## Cmc21 BaZnF4(010) on Ia-3d Y3Al5O12(110)
r2SCAN+rVV10 results
shortest distance across: 1.77 Å

## Fm-3m NiSi2(110) on P213 PdGa(100)
r2SCAN+rVV10 results
work of separation: 1.95 J/m²
shortest distance across: 2.30 Å
contact potential: 0.119 eV